Simulation summary

compound & space group & theory & V/N [Å³/atom] \\
\hline
ordered Zr2Ge0.5Si0.5 & P4/mcc & PET-OMat-S (machine-learned potential) & 20 \\
Pd4BiP & Cm & PET-MAD-S 1.6 (machine-learned potential) & 17 \\